At the PBEsol level, BaSrSi4 [P2/m, no. 10] shows a formation energy of -0.40 eV/atom.
According to LDA, MoSiC2 [P3m1] (+2.4% biaxial strain in the (0001) plane, other dimensions held) has a density of states within about 0.2 eV of the Fermi level of 0.315 states/eV per atom and a mean Fermi velocity of 3.316 10⁵ m/s.